Calculated properties

monoclinic hafnia, Y_Hf–W_Hf pair, minimum-energy configuration at every charge state | HSE06 (remark: the supercell may bias an open shell's anisotropy; not checked against measurements) | change in charged-state formation energy at EF = VBM, q = -1, hydrostatic ΔV/V = -1.5% 94 meV | change in charged-state formation energy at EF = VBM, q = -1, hydrostatic ΔV/V = +1.5% -76 meV | strain-induced shift in formation energy under -2% in-plane biaxial strain on (001), q = -1, EF = E_VBM 230 meV | strain-induced shift in formation energy under +2% in-plane biaxial strain on (001), q = -1, EF = E_VBM -205 meV | strain-induced shift in formation energy for charge state q = -1 with EF at the valence band maximum, uniaxial stress along [100], ε = -1% 70 meV | strain-induced shift in formation energy for charge state q = -1 with EF at the valence band maximum, uniaxial stress along [100], ε = +1% -70 meV